First-principles data

[r²SCAN] Bi14Mo5O36 (C2): density = 7.92 g/cm³, energy above competing phases = 1 meV/atom, cohesive energy = 4.62 eV/atom